r2SCAN gives an O atom (bonded to 3 In; 3.30 Å from the defect) at interstitial H (charge +1; as a hydroxyl; nearest metals Ga at 2.5 Å, Ga at 2.5 Å, In at 2.7 Å, In at 2.7 Å and In at 3.0 Å) in non-crystalline InGaZnO4 formed by cooling at 3 kelvin per picosecond (remark: not checked against measurements; a learned potential made the glass; without the cell's charged background, about 0.2 eV higher per unit of positive charge; with the core hole its sign may differ) an initial-state O 1s binding-energy shift (relative to its element's mean in the defect-free film) of -0.56 eV and an initial-state O 1s binding-energy shift (relative to the same atom without the defect) of 0.15 eV.